Calculated properties

Sr3HfO5 in P-4n2
functional: DFT-r2SCAN
mass density: 6.04 g/cm3
ΔE vs. competing phases: 46 meV per atom
E_coh per atom: 6.19 eV per atom